First-principles data

Task: estimate the r²SCAN result for Ni₁₀HfSc (space group Pmmm).
Answer: number of electrons in occupied 3d states per Sc atom 1.8, occupied Sc 3d band center relative to the Fermi level -2.47 eV, number of electrons in occupied 5d states per Hf atom 3.0, occupied Hf 5d band center relative to the Fermi level -3.03 eV, number of electrons in occupied 3d states per Ni atom 8.8 and occupied Ni 3d band center relative to the Fermi level -2.15 eV

Q: What does r²SCAN give for Zn₈Rh₄Ca (space group I4/mmm)?
A: The number of electrons in occupied 4d states per Rh atom is 8.8, the occupied Rh 4d band center relative to the Fermi level is -2.35 eV, the number of electrons in occupied 3d states per Zn atom is 10 and the occupied Zn 3d band center relative to the Fermi level is -7.34 eV.

Task: estimate the r²SCAN result for Sn₂Pt₂La (space group P2₁/m).
Answer: number of electrons in occupied 5s states per Sn atom 1.4, occupied Sn 5s band center relative to the Fermi level -7.97 eV, number of electrons in occupied 5p states per Sn atom 2.7 and occupied Sn 5p band center relative to the Fermi level -3.43 eV

Task: estimate the r²SCAN+rVV10 result for SrMgCl4 (space group I41/a).
Answer: number of electrons in occupied 3p states per Cl atom 5.8 and centre of gravity of the occupied Cl 3p states with respect to the top of the valence band -1.30 eV

Task: estimate the r²SCAN result for Zn₂Sr₃O₄Cl₂ (space group I4/mmm).
Answer: number of electrons in occupied 3d states per Zn atom 9.9, centre of gravity of the occupied Zn 3d states with respect to the top of the valence band -6.42 eV, number of electrons in occupied 2p states per O atom 5.4, centre of gravity of the occupied O 2p states with respect to the top of the valence band -2.96 eV, number of electrons in occupied 3p states per Cl atom 5.7 and centre of gravity of the occupied Cl 3p states with respect to the top of the valence band -4.54 eV

Q: What does r²SCAN give for PdCo₂Hf₃ (space group P4/mmm)?
A: The number of electrons in occupied 5d states per Hf atom is 3.1, the occupied Hf 5d band center relative to the Fermi level is -2.66 eV, the number of electrons in occupied 3d states per Co atom is 7.7, the occupied Co 3d band center relative to the Fermi level is -2.60 eV, the number of electrons in occupied 4d states per Pd atom is 9.2 and the occupied Pd 4d band center relative to the Fermi level is -3.99 eV.

Task: estimate the r²SCAN result for KLiPuS3 (space group Cmcm).
Answer: number of electrons in occupied 3p states per K atom 6.0, centre of gravity of the occupied K 3p states with respect to the top of the valence band -13.25 eV, number of electrons in occupied 6d states per Pu atom 2.4, number of electrons in occupied 5f states per Pu atom 5.0, centre of gravity of the occupied Pu 5f states with respect to the top of the valence band -1.38 eV and number of electrons in occupied 3p states per S atom 4.7

Task: estimate the r²SCAN result for Rh₄ZrSc₃ (space group R3̄m).
Answer: number of electrons in occupied 3d states per Sc atom 1.8, occupied Sc 3d band center relative to the Fermi level -2.86 eV, number of electrons in occupied 4d states per Zr atom 2.9, occupied Zr 4d band center relative to the Fermi level -3.24 eV, number of electrons in occupied 4d states per Rh atom 8.4 and occupied Rh 4d band center relative to the Fermi level -3.15 eV

Task: estimate the r²SCAN result for RbCa2IO6 (space group Pnnm).
Answer: number of electrons in occupied 4p states per Rb atom 5.9, centre of gravity of the occupied Rb 4p states with respect to the top of the valence band -8.96 eV, number of electrons in occupied 5p states per I atom 1.4, centre of gravity of the occupied I 5p states with respect to the top of the valence band -5.60 eV, number of electrons in occupied 2p states per O atom 5.1 and centre of gravity of the occupied O 2p states with respect to the top of the valence band -1.93 eV

Q: What does r²SCAN give for Al₄Ru₅Ge (space group P4/mmm)?
A: The number of electrons in occupied 4d states per Ru atom is 7.6, the occupied Ru 4d band center relative to the Fermi level is -2.21 eV, the number of electrons in occupied 3p states per Al atom is 2.0, the occupied Al 3p band center relative to the Fermi level is -3.75 eV, the number of electrons in occupied 4s states per Ge atom is 1.2 and the occupied Ge 4s band center relative to the Fermi level is -10.02 eV.

Task: estimate the r²SCAN+rVV10 result for C₈H₁₈BBr₂NO₂ (space group P1̄).
Answer: number of electrons in occupied 2p states per O atom 4.4, centre of gravity of the occupied O 2p states with respect to the top of the valence band -3.41 eV, number of electrons in occupied 2p states per N atom 2.9, centre of gravity of the occupied N 2p states with respect to the top of the valence band -5.72 eV, number of electrons in occupied 4p states per Br atom 5.3 and centre of gravity of the occupied Br 4p states with respect to the top of the valence band -1.42 eV

Task: estimate the r²SCAN result for InCuPtMg (space group F4̄3m).
Answer: number of electrons in occupied 5d states per Pt atom 9.3, occupied Pt 5d band center relative to the Fermi level -3.49 eV, number of electrons in occupied 3d states per Cu atom 9.8, occupied Cu 3d band center relative to the Fermi level -3.19 eV, number of electrons in occupied 5s states per In atom 1.3 and occupied In 5s band center relative to the Fermi level -6.65 eV

Q: What does r²SCAN give for Mn4Ni15Sb (space group P4/mmm)?
A: The number of electrons in occupied 5p states per Sb atom is 3.6 and the occupied Sb 5p band center relative to the Fermi level is -5.46 eV.

Task: estimate the r²SCAN result for NbLa₆O₁₂ (space group R3̄).
Answer: number of electrons in occupied 5d states per La atom 1.1, occupied La 5d band center relative to the Fermi level -1.93 eV, number of electrons in occupied 4f states per La atom 0.2, occupied La 4f band center relative to the Fermi level -0.99 eV, number of electrons in occupied 4d states per Nb atom 2.5 and occupied Nb 4d band center relative to the Fermi level -3.06 eV

Q: What does r²SCAN give for Zr6NbPd5 (space group Immm)?
A: The number of electrons in occupied 4d states per Zr atom is 2.9, the occupied Zr 4d band center relative to the Fermi level is -2.27 eV, the number of electrons in occupied 4d states per Nb atom is 4.6, the occupied Nb 4d band center relative to the Fermi level is -1.40 eV, the number of electrons in occupied 4d states per Pd atom is 9.2 and the occupied Pd 4d band center relative to the Fermi level is -3.89 eV.

Task: estimate the r²SCAN+rVV10 result for Tl₂SrPo₂ (space group R3̄m).
Answer: number of electrons in occupied 6s states per Tl atom 1.7, centre of gravity of the occupied Tl 6s states with respect to the top of the valence band -5.64 eV, number of electrons in occupied 6p states per Tl atom 1.3, centre of gravity of the occupied Tl 6p states with respect to the top of the valence band -3.61 eV, number of electrons in occupied 6p states per Po atom 4.8 and centre of gravity of the occupied Po 6p states with respect to the top of the valence band -1.96 eV